First-principles data

crystal & symmetry & system & method & remark & result \\
\hline
Al5Ga3P8 & No. 156 & silicon atom occupying a phosphorus lattice site (next to 2 Al and 2 Ga), 1 of 16 replaced & HSE03 & doubtful & net spin magnetic moment per cell 0.000 Bohr magnetons; maximum local spin moment 0.000 Bohr magnetons \\
YLaO3 & No. 156 & titanium atom occupying an yttrium lattice site, -1.2% equibiaxial strain parallel to (0001), Ti doping level 16.7% & GGA-PBE & - & net spin magnetic moment per cell 1.002 Bohr magnetons; maximum local spin moment 0.342 Bohr magnetons \\
Nb2ZrCaO8 & No. 5 & neutral vacant niobium site (site 1 of 2), supercell size: 24 atoms & GGA-PBE & - & net spin magnetic moment per cell 5 Bohr magnetons \\
Li4Co3OF8 & Cm & neutral Co vacancy (site 1 of 3), 48-atom cell & GGA-PBEsol & - & net spin magnetic moment per cell 22 Bohr magnetons; maximum local spin moment 2.562 Bohr magnetons \\
MoWS4 & No. 187 & neutral vacant tungsten site, (0001)-oriented, in-plane biaxial strain of +3%, supercell size 24 atoms & HSE03 & - & net spin magnetic moment per cell 0.000 Bohr magnetons; maximum local spin moment 0.000 Bohr magnetons \\
In2GaAl2As5 & Cm & neutral As-on-Al antisite (site 1 of 2), 30-atom cell & PW91 & - & net spin magnetic moment per cell 0.071 Bohr magnetons; maximum local spin moment 0.008 Bohr magnetons \\
Li4PH & No. 15 & neutral vacant lithium site, supercell size: 24 atoms & GGA-PBEsol & doubtful & net spin magnetic moment per cell 0.500 Bohr magnetons; maximum local spin moment 0.081 Bohr magnetons \\
CdSnO3 & R32 & N substituting for O (4-fold site), 16.7% N & GGA-PBE & - & net spin magnetic moment per cell 1 Bohr magnetons; maximum local spin moment 0.760 Bohr magnetons \\
monoclinic TaLaO4 & No. 14 & molybdenum atom occupying a tantalum lattice site, 1 of 4 replaced & LDA+U & - & net spin magnetic moment per cell 1 Bohr magnetons; maximum local spin moment 0.810 Bohr magnetons \\
AlB3N4 & P-4m2 & Hg substituting for B (site 2 of 2), 16.7% Hg & r²SCAN & doubtful: the moment doesn't fit the electron count, so bands are partly filled on this k-mesh & net spin magnetic moment per cell 0.675 Bohr magnetons; maximum local spin moment 0.113 Bohr magnetons \\
spinel Cr2ZnSe4 & - & neutral vacant zinc site, supercell size: 28 atoms & DFT-LDA & - & net spin magnetic moment per cell 22 Bohr magnetons; maximum local spin moment 3.243 Bohr magnetons \\
AlN & No. 36 & cadmium atom occupying an aluminum lattice site, +3% equibiaxial strain parallel to (10-10), Cd doping level 12.5% & r²SCAN & - & net spin magnetic moment per cell 1 Bohr magnetons; maximum local spin moment 0.224 Bohr magnetons \\
SnSi5C6 & No. 156 & neutral interstitial silicon, supercell size: 48 atoms & GGA-PBEsol & doubtful: the moment doesn't fit the electron count, so bands are partly filled on this k-mesh & net spin magnetic moment per cell 0.625 Bohr magnetons; maximum local spin moment 0.145 Bohr magnetons \\
Ga4InSb5 & No. 8 & neutral gallium antisite on the antimony site (site 5 of 5), supercell size: 30 atoms & PBE+D3(BJ) & doubtful & net spin magnetic moment per cell 0.398 Bohr magnetons; maximum local spin moment 0.064 Bohr magnetons \\
ScLuB2O6 & No. 148 & titanium atom occupying a lutetium lattice site, 1 of 4 replaced & GGA-PBE & - & net spin magnetic moment per cell 0.999 Bohr magnetons; maximum local spin moment 0.886 Bohr magnetons \\
AlGa2N3 & No. 186 & lead atom occupying a gallium lattice site (site 1 of 2), 1 of 12 replaced & r²SCAN & - & net spin magnetic moment per cell 1 Bohr magnetons; maximum local spin moment 0.212 Bohr magnetons \\
MnMoO4 & P2/c & neutral Mo vacancy, 24-atom cell & DFT-LDA & not the ground state; doubtful: the moment doesn't fit the electron count, so bands are partly filled on this k-mesh & net spin magnetic moment per cell 10.55 Bohr magnetons; maximum local spin moment 2.071 Bohr magnetons \\
perovskite MnRbF3 & - & neutral vacant manganese site, supercell size: 30 atoms & GGA-PBE & - & net spin magnetic moment per cell 3 Bohr magnetons; maximum local spin moment 4.068 Bohr magnetons \\
Mg2GaAl3O8 & R-3m & neutral Al vacancy, 28-atom cell & r²SCAN & - & net spin magnetic moment per cell 3 Bohr magnetons; maximum local spin moment 0.489 Bohr magnetons \\
Al2GaN3 & No. 8 & mercury atom occupying a gallium lattice site (site 1 of 2), 1 of 6 replaced & GGA-PBEsol & doubtful: the moment doesn't fit the electron count, so bands are partly filled on this k-mesh & net spin magnetic moment per cell 0.828 Bohr magnetons; maximum local spin moment 0.124 Bohr magnetons \\
GeSi7C8 & No. 160 & nitrogen atom occupying a carbon lattice site (site 2 of 8), dopant: N, 4.17% & r²SCAN & doubtful & net spin magnetic moment per cell 0.363 Bohr magnetons; maximum local spin moment 0.020 Bohr magnetons \\
Ga6P3As2Sb & No. 156 & iron atom occupying a gallium lattice site (next to 3 As and 1 P), dopant: Fe, 16.7% & GGA-PBEsol & doubtful: the moment doesn't fit the electron count, so bands are partly filled on this k-mesh & net spin magnetic moment per cell 3.108 Bohr magnetons; maximum local spin moment 2.747 Bohr magnetons \\
HfZr2TiO8 & I-4 & La substituting for Zr (4-fold site), 1 in 8 & GGA-PBEsol & doubtful & net spin magnetic moment per cell 0.303 Bohr magnetons; maximum local spin moment 0.016 Bohr magnetons \\
Ge3Si3N8 & No. 44 & boron atom occupying a silicon lattice site (4-fold site), 1 of 6 replaced & DFT-LDA & doubtful & net spin magnetic moment per cell 0.000 Bohr magnetons; maximum local spin moment 0.000 Bohr magnetons \\